BaCu4As3 in P4/mmm | DFT (r2SCAN) | formation energy -0.39 eV per atom
Ag24CdSn7 in Imm2 | DFT (r2SCAN) | formation energy 0.01 eV per atom
Mg7CdZn4O12 in P3m1 | r²SCANh | formation energy -2.34 eV per atom
HfXe15N16H16O48F32 in Cm | r²SCAN+D4 | formation energy -0.65 eV per atom
Hg2CdTe3 in Cc | DFT (r2SCAN) | formation energy -0.32 eV per atom
AgZn2BO4 in I-42m | r²SCANh | formation energy -1.66 eV per atom
Hf6Ni8Be15 in Fm-3m | DFT-PBEsol | formation energy -0.42 eV per atom
TiAuAl in P63/mmc | DFT (r2SCAN) | formation energy -0.56 eV per atom
Heusler Mn2VGe in Fm-3m | DFT-PBEsol | formation energy -0.31 eV per atom
PuPb3 in Pm-3m | DFT (r2SCAN) | formation energy -0.35 eV per atom
wurtzite-derived Zn2PN3 | HSE06+D3 | formation energy -0.55 eV per atom
CuIn3Sb2Te2 in Cmm2 | r²SCAN+rVV10 | formation energy -0.24 eV per atom
La4Bi2S9 in Pnma | r²SCAN+rVV10 | formation energy -1.84 eV per atom
Ta6RhAu in Pm-3 | DFT (r2SCAN) | formation energy -0.21 eV per atom
FePt2Cu in P4/mmm | DFT (r2SCAN) | formation energy -0.31 eV per atom
SrMg9Cu3 in C2/m | DFT (r2SCAN) | formation energy -0.04 eV per atom
WNi2 in Immm | DFT (LDA) | formation energy -0.13 eV per atom
Ba4Bi2O in I4mm | r²SCAN+rVV10 | formation energy -1.73 eV per atom
LiRu15B24 in P3m1 | DFT (r2SCAN) | formation energy -0.29 eV per atom
K3AlSe3 in P21/c | DFT (r2SCAN) | formation energy -1.40 eV per atom
LaPd3S4 in Pm-3n | DFT (r2SCAN) | formation energy -1.12 eV per atom
chalcopyrite BeSnAs2 | optB86b-vdW | formation energy -0.19 eV per atom
Ti3Ru4Si in P4/mmm | DFT (r2SCAN) | formation energy -0.88 eV per atom
Bi3Ta12O32(AsO4) in Cm | r²SCANh | formation energy -2.76 eV per atom